crystal	space group	case	experiment	method	remark	result
Hf1 O7 Si2 Sr1	Cmcm, no. 63	-	-	GGA-PBEsol	-	V/N 12.9 Å³ per atom
Cd3 S1 Se4 Zn2	R3m, no. 160	-	-	r2SCAN+rVV10+SOC	-	heat of formation -0.76 eV/atom
Br1 Cl2 Li3	Imm2, no. 44	-	-	PET-OMat-S+D3(BJ) (machine-learned potential)	-	V/N 20.9 Å³ per atom
Hg6 S2 Se1 Te3	P3m1, no. 156	-	-	PET-OMat-S (machine-learned potential)	-	elastic constant C44 11.29 GPa; Hill-averaged Poisson ratio 0.344; longitudinal wave speed c_L in a polycrystal 2.747 km s⁻¹; transverse elastic wave velocity in the polycrystal 1.339 km s⁻¹; elastic Debye temperature θ_D 140.3 K
Li2 Mg1 Se4 Sn1	I-4, no. 82	-	-	PET-OMAD-S (machine-learned potential)	-	G_VRH 12.13 GPa; VRH-averaged elastic modulus E 32.21 GPa; elastic constant C11 40.28 GPa; elastic constant C12 23.90 GPa; elastic constant C13 27.68 GPa; elastic constant C33 43.60 GPa
In1 Lu1 Rb2 S4	P2/m, no. 10	-	-	optPBE-vdW	-	lowest ω_opt(Γ) (< 0 if imaginary) 57.19 cm⁻¹
B2 Rh3 Sc1	P6/mmm, no. 191	-	-	optB88-vdW	-	electronic density of states near the Fermi level (within about 0.4 eV) 0.446 states/eV per atom
Ac4 Br1 Cl1 N2 O2	Cm, no. 8	-	-	GGA-PBEsol	-	m_e* 0.32 m₀
Au2 Br6 Ge1 Sn1	R-3, no. 148	-	-	MACE-MPA-0+D3(BJ) (machine-learned potential)	-	heat of formation -0.56 eV/atom
CrAg3Se4	P-43m	-	-	GGA-PBEsol	-	calculated band gap 0.00 eV
Co4 Ga1 Ti1	F-43m, no. 216	-	-	LDA	-	electronic density of states near the Fermi level (within about 0.2 eV) 1.150 states/eV per atom; maximum atom-resolved spin moment 0.000 μ_B
Ba1 Ge3 Zn1	I4mm, no. 107	-	-	MS-PBEl	-	electronic density of states near the Fermi level (within about 0.2 eV) 0.303 states/eV per atom
Au2 Ti1	I4/mmm, no. 139	+0.8% [100] uniaxial strain	-	r²SCAN	-	lowest ω_opt(Γ) (< 0 if imaginary) 114.9 cm⁻¹
PdAu	P-3m1	-	-	GGA-PBEsol	-	electronic density of states near the Fermi level (within about 0.2 eV) 1.047 states/eV per atom; avg. Fermi velocity v_F 3.461 10⁵ m/s; direction-averaged Drude plasma frequency 5.650 eV; intraband plasma frequency ω_p (E ∥ ab) 5.811 eV; ω_p ∥ c 5.313 eV; ⟨ρλ⟩ (orientational average) 8.755 10⁻¹⁶ Ω m²
Al1 Cu1 Ir1 Zn1	I-4m2, no. 119	keeping the IrCuZnGa lattice	-	GGA-PBEsol	without LO-TO splitting	highest phonon wavenumber at q = 0 (without LO–TO splitting) 303 cm⁻¹
Ge1 Ru1	P6/mmm, no. 191	-	-	PBEsol+DMFT	-	largest paramagnetic-state d-shell local moment at long times 0.294 μ_B; largest instantaneous d-shell magnetic moment 1.497 μ_B; quasiparticle mass renormalization 1.379
Br3 Cs4 I1	Cmmm, no. 65	-	-	GAM	-	calculated smallest direct gap 3.550 eV
Pd3 W1	I4/mmm, no. 139	under uniaxial strain of +2% in the [110] direction, other dimensions fixed	-	EAM (force field)	-	lowest ω_opt(Γ) (< 0 if imaginary) 111.9 cm⁻¹
Ta2Al	I4/mmm	-	Ta2Al (P42/mnm): band gap 0 eV (metallic, no gap)	HSE	-	calculated band gap 0.00 eV
HfSSe	P3m1	-3% biaxial strain in the (0001) plane	-	rev-vdW-DF2	doubtful: two programs disagree under rev-vdW-DF2	calculated band gap 0.17 eV
Ca1 In1 Li1 Zr1	F-43m, no. 216	-	-	GGA-PBEsol	-	heat of formation -0.04 eV/atom
K4Li4SeSTe2	I4mm	-	-	PET-OMAD-S (machine-learned potential)	-	heat of formation -1.14 eV/atom
wurtzite CdTe	P63mc	+0.5% uniaxial strain along [0001]	-	optB88-vdW	-	E_strain 0.138 meV/atom; uniaxial stress (+ tensile, − compressive) 0.243 GPa
Cr3 Ge1	Pm-3n, no. 223	(001) in-plane biaxial strain of -3%	-	LDA	-	electronic density of states near the Fermi level (within about 0.2 eV) 0.724 states/eV per atom; E_strain 39.66 meV/atom; mean biaxial stress (tension positive) -19.98 GPa
Ag1 Ba1 S1 Se2 Y1	Cmcm, no. 63	-	-	PET-MAD-S 1.6+D3(BJ) (machine-learned potential)	without LO-TO splitting	highest phonon wavenumber at q = 0 (without LO–TO splitting) 263 cm⁻¹
Al3 Co1 Ge2 Sc3	P-62m, no. 189	(10-10) in-plane biaxial strain of +1.5%	-	r2SCAN+rVV10	-	V/N 17.0 Å³ per atom
In2 N4 Sc1 Y1	P2/m, no. 10	-	-	HSE06+BSE	-	refractive index at 589 nm including excitonic effects 3.039
Ba1 Y1	P-6m2, no. 187	-	-	HSEsol	-	calculated band gap 0.00 eV
Ac1 Cs1 Se1 Te1	R3m, no. 160	-	-	r2SCAN+D3(BJ)-ATM	-	V/N 42.1 Å³ per atom
Cd3 S3 Se1 Te1 Zn2	Cm, no. 8	-	-	optB88-vdW	doubtful: it includes the strain energy of another functional's geometry	ΔH_mix relative to Cd3Zn2Se4Te (Imm2) and Cd3Zn2S4Te (Imm2) 0.984 meV/atom
Ca1 Cu1 La1 Ni1	Amm2, no. 38	-4.5% [001] uniaxial strain	-	GGA-PBEsol	-	electronic density of states near the Fermi level (within about 0.2 eV) 0.737 states/eV per atom; avg. Fermi velocity v_F 3.517 10⁵ m/s; E_strain 6.403 meV/atom; uniaxial stress (+ tensile, − compressive) -2.061 GPa
Al4 Ga1 P5	I-4, no. 82	(110) in-plane biaxial strain of -0.5%	-	r2SCAN+D3(BJ)	-	calculated band gap 1.87 eV